BiAsS3, 2D form, lattice fixed to that of BiSbS3; DFT-PBE; calculated energy band gap: 0.88 eV
BeMgTe4 (P21/c); PET-OMAD-S (machine-learned potential); cell volume per atom: 25.2 Å³/atom
GeSiO4 (P321); MACE-MPA-0 (machine-learned potential); formation energy per atom: -2.37 eV/atom
1T-HfS2 (P-3m1); PBE+D3(BJ); directional harmonic mean hole mass ⟨1/m_h*⟩⁻¹: 0.664 m0
AlGaAsSb (R3m), uniaxially strained by +2% along [0001], zero transverse strain; DFT-PBEsol; E_strain: 3.655 meV per atom; σ_uniaxial (tensile > 0): 2.329 GPa
Nb2Ti3C2N3 (R3m), biaxially strained by +1.5% in the (0001) plane; DFT-PBE; DOS within ~0.2 eV of E_F: 0.404 states/eV per atom; E_strain: 6.878 meV per atom; mean biaxial stress (tension positive): 7.321 GPa
Zr2HfN3 (P-3m1), biaxially strained by +1% in the (0001) plane; DFT-PBE; cell volume per atom: 12.1 Å³/atom
Cu3Ni3Si2 (R-3m); PET-OMat-S (machine-learned potential) (remark: without LO-TO splitting); highest optical phonon frequency at Γ: 291 cm-1
HgCd4Te5 (P3m1); PET-MAD-S 1.6 (machine-learned potential); formation energy per atom: -0.51 eV/atom
beta-Si3N4, relaxed from P63; DFT (LDA); calculated smallest valence-to-conduction band gap at the same k-point: 4.346 eV; vs lab value: Si3N4 (γ, spinel, Fd-3m): band gap 5.05 eV (direct)
Al2NiLi (Fm-3m), at 8 GPa; WC; DOS within ~0.2 eV of E_F: 0.238 states/eV per atom; mean Fermi velocity ⟨v_F⟩: 9.469 10⁵ m/s
SnGe3S4 (Pm); DFT (LDA); cell volume per atom: 20.1 Å³/atom